DFT results

DFT-PBEsol predicts that neutral antisite Al on the Ir sublattice (Al_Ir) in Hf₂IrAl₃ (P6₃/mmc) (36-site supercell) has a density of states N(E) averaged over approximately EF ± 0.4 eV of 0.747 states/eV per atom.